compound; symmetry; method; remark; result
Al4GaZn; P4/mmm; SevenNet-0 (machine-learned potential); -; "elastic constant C11 82.48 GPa; elastic constant C12 60.38 GPa; elastic constant C13 52.04 GPa; elastic constant C33 76.90 GPa; elastic constant C44 -10.66 GPa"
CdGaZn2; P4/mmm; PET-MAD-S 1.6 (machine-learned potential); -; "elastic constant C11 55.39 GPa; elastic constant C12 64.92 GPa; elastic constant C13 60.82 GPa; elastic constant C33 139.7 GPa; elastic constant C44 12.36 GPa"
CrMgO2; P4/mmm; hybrid DFT (HSE06); "not the ground state; doubtful: it relaxed to a cell whose proportions differ from the given one's by over 8%"; "elastic constant C11 252.4 GPa; elastic constant C12 95.86 GPa; elastic constant C13 87.53 GPa; elastic constant C33 484.9 GPa; elastic constant C44 110.6 GPa; largest local spin magnetic moment μ_spin 3.338 Bohr magnetons"
Al4BN5; R3m; SevenNet-0 (machine-learned potential); -; "elastic constant C11 249.1 GPa; elastic constant C12 275.1 GPa; elastic constant C13 112.5 GPa; elastic constant C33 499.5 GPa; elastic constant C44 75.34 GPa"
Ge2TaTi2V; P-4m2; PET-MAD-S 1.6 (machine-learned potential); doubtful: the cell is unstable against strain in DFT; "elastic constant C11 148.0 GPa; elastic constant C12 182.1 GPa; elastic constant C13 68.17 GPa; elastic constant C33 324.6 GPa; elastic constant C44 62.33 GPa"
Cu3S5SeY3; P31m; PET-OMat-S (machine-learned potential); -; "elastic constant C11 60.71 GPa; elastic constant C12 47.34 GPa; elastic constant C13 45.97 GPa; elastic constant C33 50.22 GPa; elastic constant C44 -8.00 GPa"
Ba3OTe2; P-3m1; DFT (PBEsol); doubtful: the cell is unstable against strain in DFT; "elastic constant C11 40.25 GPa; elastic constant C12 46.03 GPa; elastic constant C13 28.20 GPa; elastic constant C33 62.68 GPa; elastic constant C44 28.41 GPa"
AgAu2In2Pd; P-4m2; PET-OMat-S (machine-learned potential); -; "elastic constant C11 73.71 GPa; elastic constant C12 83.23 GPa; elastic constant C13 73.74 GPa; elastic constant C33 93.73 GPa; elastic constant C44 18.31 GPa"